Computed values

Crystal	Space group	Case	Functional	Remark	Result
(010) Fe5As surface	Cmmm	5.9 Å film	DFT (PBEsol)	-	work function Φ 5.24 eV
IrCo5Al6	C2/m	Ni substituting for Co (site 1 of 3), 1 in 15	DFT (r2SCAN)	doubtful	spin polarisation in the vicinity of the Fermi level 1.78 %; total magnetization of the cell 1.405 μB; largest local magnetic moment (spin contribution) 0.717 μB
AuCsTe2Se	C2/c	-	DFT (PBEsol)	-	atomic volume 34.4 Å³ per atom
KCs2I3	-	(11-20) film, about 10 Å thick ({110} on the underlying cubic axes), with Tl for the outermost Cs	hybrid DFT (HSE06)	-	ionization potential 6.09 eV
(110) Ni2ScSb surface	Fm-3m	6.5 Å film	DFT (PBEsol)	-	γ_surf 1.28 J/m²
Fe3Pt	R-3m	(0001) surface, 4.3 Å film	DFT (r2SCAN)	-	work function Φ 4.20 eV
YSc2In3N6	Cm	-	DFT (r2SCAN)	-	unit-cell edge length a 17.07 Å; unit cell dimension b 3.299 Å; cell parameter along the c axis 5.686 Å; ∠(a, c) of the conventional cell 108.9 degrees
Rb3LaCl6	R-3	-	r²SCAN0	-	calculated largest gap near E_F 7.602 eV; calculated energy separation between the highest filled and lowest empty states 7.602 eV